First-principles data

DFT (r2SCAN) predicts that MgHfV₂N₄ (P3̄m1, no. 164) has a volume per atom of 9.7 Å3/atom.

r²SCAN+rVV10 predicts that Y₄InTe₃ (Cmmm, no. 65) has a volume per atom of 29.5 Å3/atom.

r²SCANh gives Ca₆CBi₂ (Fm3̄m, no. 225) a volume per atom of 28.8 Å3/atom.

r²SCAN+U predicts that V₂W₃O₁₄ (P2₁/c, no. 14) has a volume per atom of 14.0 Å3/atom.

r²SCAN+rVV10 predicts that Ba4In2Te2Se5 (P4/mbm) has a volume per atom of 32.3 Å3/atom.

DFT (r2SCAN) gives MnBe6C2N2 (R-3m) a volume per atom of 7.3 Å3/atom.

DFT (r2SCAN) predicts that Ta₉Fe₂₁Al₁₀ (P4/mmm, no. 123) has a volume per atom of 12.6 Å3/atom.

HSE06+D3 predicts that CuNb₂HS₄ (Pmma, no. 51) has a volume per atom of 14.4 Å3/atom.